Calculated properties

When C18H20CdN6O8 (space group #2) is calculated with r2SCAN+rVV10, the energy above the convex hull is 181 meV atom⁻¹, the atomisation energy per atom is 4.88 eV per atom and the D_calc is 1.99 g/cm³.
We ran r2SCAN meta-GGA on yttrium vanadium tin germanide (YV6Sn4Ge2) (space group #191) and found that its volume-normalised absorption cross-section of a small spherical particle in water over 400–700 nm is 12 μm²/μm³ and its volume-normalised absorption cross-section of a small spherical particle in water over 700–1350 nm is 4.4 μm²/μm³.